Computed values

Task: estimate the HSE06@PBE result for Na2SrSnO4 in P-6m2, #187 (uniaxial [0001] strain of +1.6%).
Answer: computed direct band gap 2.507 eV

Task: estimate the GGA-PBEsol result for Pb3ZrTi2O9 in Cm (+1% biaxial strain in the (001) plane, other dimensions held).
Answer: computed direct band gap 2.558 eV